DFT results

Golden-rule ionisation rates on PBE orbitals with energies corrected to HSE06 predicts that 40 µm of 2H-GaN, doped to 2e15 cm⁻³ has a threshold energy for hole-initiated impact ionization of 4.49 eV.